First-principles data

A neutral Ge<sub>Si</sub> center (next to 1 Ge, 4 Si and 5 W) in monoclinic ordered WGe<sub>0.5</sub>Si<sub>1.5</sub> (P2/m, No. 10) (calculated in a cell of 24 atoms) was studied in GGA-PBEsol, where its electronic density of states near the Fermi level (within about 0.4 eV) equals 0.167 states/eV per atom. Within GGA-PBEsol, a Cu<sub>Pd</sub> center in C15 Laves phase Pd<sub>2</sub>Ba (Fd-3m, No. 227) (1 of 16 replaced) (remark: doubtful) is found to have an electronic density of states near the Fermi level (within about 0.4 eV) of 0.329 states/eV per atom. Within GGA-PBE, a neutral Nb vacancy in WC-type NbN (P-6m2) (under -0.8% of biaxial strain in the (0001) plane, 36-atom cell) is found to have an electronic density of states near the Fermi level (within about 0.4 eV) of 0.214 states/eV per atom. delafossite CoPdO<sub>2</sub> was studied in GGA-PBEsol, where its electronic density of states near the Fermi level (within about 0.4 eV) equals 0.255 states/eV per atom. Within r²SCAN+D3(BJ)-ATM, a neutral V<sub>C</sub> center (next to 3 Ti and 3 W) in rhombohedral Ti<sub>3</sub>WC<sub>4</sub> (R-3m, No. 166) (calculated in a cell of 32 atoms) is found to have an electronic density of states near the Fermi level (within about 0.4 eV) of 0.253 states/eV per atom. Within GGA-PBEsol, a Ti<sub>Ta</sub> center in orthorhombic Ni<sub>3</sub>Co<sub>3</sub>MoTa (Amm2, No. 38) (1 of 4 replaced) is found to have an electronic density of states near the Fermi level (within about 0.4 eV) of 0.791 states/eV per atom. Within GGA-PBEsol, a neutral V<sub>Mo</sub> center (next to 4 Co and 4 Mo) in cubic AlCoMo<sub>2</sub> (F-43m, No. 216) (calculated in a cell of 32 atoms) is found to have an electronic density of states near the Fermi level (within about 0.4 eV) of 0.976 states/eV per atom. A neutral P<sub>i</sub> center in skutterudite-type NiP<sub>3</sub> (calculated in a cell of 32 atoms) was studied in GGA-PBEsol, where its electronic density of states near the Fermi level (within about 0.4 eV) equals 0.444 states/eV per atom. Within r²SCAN, a W<sub>Nb</sub> center in monoclinic NbSb<sub>2</sub> (C2/m, No. 12) (25% W doping) (remark: doubtful) is found to have an electronic density of states near the Fermi level (within about 0.4 eV) of 0.310 states/eV per atom. A Nb<sub>Hf</sub> center (next to 4 Se and 2 Te) in trigonal ordered HfTe<sub>0.5</sub>Se<sub>1.5</sub> (P-3m1, No. 164) (8.33% Nb doping) was studied in rev-vdW-DF2 (remark: doubtful), where its electronic density of states near the Fermi level (within about 0.4 eV) equals 0.211 states/eV per atom. A Te<sub>I</sub> center (3-fold site) in trigonal Cr<sub>5</sub>P<sub>4</sub>I<sub>4</sub> (P3m1, No. 156) (1 of 8 replaced) was studied in r²SCAN, where its electronic density of states near the Fermi level (within about 0.4 eV) equals 0.267 states/eV per atom, its spin polarisation near the Fermi level equals 60.09 %, its total spin magnetic moment of the cell equals 26.36 μB and its maximum local spin moment equals 2.752 μB. Within r²SCAN, rhombohedral CdPbTe<sub>2</sub> (R-3m, No. 166) is found to have an electronic density of states near the Fermi level (within about 0.4 eV) of 0.098 states/eV per atom. A Nb<sub>Cu</sub> center in cubic Cu (Fm-3m, No. 225) (1 of 27 replaced) was studied in GGA-PBEsol, where its electronic density of states near the Fermi level (within about 0.4 eV) equals 0.444 states/eV per atom. A neutral V<sub>C</sub> center in tetragonal Sn<sub>2</sub>CGe (P-4m2, No. 115) (calculated in a cell of 32 atoms) was studied in GGA-PBE, where its electronic density of states near the Fermi level (within about 0.4 eV) equals 0.301 states/eV per atom. tetragonal In<sub>8</sub>AuCuMn<sub>2</sub> (P422, No. 89) was studied in GGA-PBE (remark: not the ground state), where its electronic density of states near the Fermi level (within about 0.4 eV) equals 0.609 states/eV per atom, its spin polarisation near the Fermi level equals -27.50 %, its maximum local spin moment equals 3.337 μB and its mixing enthalpy with respect to I422 MnCuIn<sub>4</sub> and I422 MnAuIn<sub>4</sub> equals -0.324 meV per atom. N substituting for C in Nb2CAs MAX phase (P63/mmc) (12.5% N) was studied in AM05, where its electronic density of states near the Fermi level (within about 0.4 eV) equals 0.376 states/eV per atom. A neutral H<sub>i</sub> center in hexagonal close-packed Re (calculated in a cell of 48 atoms) was studied in r²SCAN+rVV10, where its electronic density of states near the Fermi level (within about 0.4 eV) equals 0.725 states/eV per atom. Within r²SCAN, a neutral Cu<sub>Sb</sub> center in orthorhombic CuMg<sub>6</sub>Sb (Amm2, No. 38) (calculated in a cell of 32 atoms) is found to have an electronic density of states near the Fermi level (within about 0.4 eV) of 0.339 states/eV per atom. Within DFT-LDA, a Nb<sub>Ti</sub> center in δ-TiN (3.7% Nb doping) is found to have an electronic density of states near the Fermi level (within about 0.4 eV) of 0.412 states/eV per atom. Within r²SCAN, ZrTa4C5 (R-3m) is found to have an electronic density of states near the Fermi level (within about 0.4 eV) of 0.281 states/eV per atom. A neutral V<sub>C</sub> center in rock-salt TaC (Fm-3m, No. 225) (calculated in a cell of 32 atoms) was studied in r²SCAN, where its electronic density of states near the Fermi level (within about 0.4 eV) equals 0.306 states/eV per atom. Within GGA-PBEsol, In substituting for Mo (site 2 of 2) in TiMoN2 (P3m1) (1 in 8) is found to have an electronic density of states near the Fermi level (within about 0.4 eV) of 0.503 states/eV per atom. A neutral N<sub>C</sub> center in rhombohedral Ti<sub>2</sub>CN (R-3m, No. 166) (calculated in a cell of 28 atoms) was studied in r²SCAN, where its electronic density of states near the Fermi level (within about 0.4 eV) equals 0.313 states/eV per atom. Within GGA-PBE, trigonal Al<sub>3</sub>Ga<sub>5</sub>N<sub>3</sub>Sb<sub>4</sub>As (P3m1, No. 156) is found to have an electronic density of states near the Fermi level (within about 0.4 eV) of 0.223 states/eV per atom. A Ga<sub>Si</sub> center (next to 3 C and 1 Ge) in trigonal Si<sub>3</sub>CGe<sub>2</sub> (P3m1, No. 156) (+2.25% biaxial strain in the (0001) plane (indexed on the ordered cell), 16.7% Ga doping) was studied in DFT-LDA, where its electronic density of states near the Fermi level (within about 0.4 eV) equals 0.204 states/eV per atom. Within GGA-PBEsol, monoclinic PtPdGeSi (Cm, No. 8) is found to have an electronic density of states near the Fermi level (within about 0.4 eV) of 0.263 states/eV per atom. tetragonal Ga<sub>2</sub>Al<sub>2</sub>Sr (I4/mmm, No. 139) was studied in rev-vdW-DF2, where its electronic density of states near the Fermi level (within about 0.4 eV) equals 0.309 states/eV per atom. cubic Fe (Fm-3m, No. 225) was studied in r²SCAN (remark: doubtful), where its electronic density of states near the Fermi level (within about 0.4 eV) equals 1.562 states/eV per atom. Within GGA-PBEsol, a Se<sub>N</sub> center in trigonal Ta<sub>2</sub>N (P-3m1, No. 164) (1 of 9 replaced) is found to have an electronic density of states near the Fermi level (within about 0.4 eV) of 0.445 states/eV per atom. Within SCAN, an Al<sub>Ni</sub> center in ε-FeSi-type NiSi (12.5% Al doping) is found to have an electronic density of states near the Fermi level (within about 0.4 eV) of 0.406 states/eV per atom. Within PW91, trigonal Ag<sub>5</sub>Li<sub>3</sub> (P3m1, No. 156) is found to have an electronic density of states near the Fermi level (within about 0.4 eV) of 0.316 states/eV per atom. Within r²SCAN, PdNi3Si4 (P21/m) is found to have an electronic density of states near the Fermi level (within about 0.4 eV) of 0.287 states/eV per atom.